Simulation summary

FrYSe2 [R-3m], +1.6% uniaxial strain along [11-20], other dimensions held by PET-MAD-S 1.6 (machine-learned potential) (remark: without LO-TO splitting) → highest zone-center phonon frequency 185 cm⁻¹
Ga₄Te₃Se [P3m1, No. 156] by MACE-MPA-0+D3(BJ) (machine-learned potential) (remark: without LO-TO splitting) → highest zone-center phonon frequency 257 cm⁻¹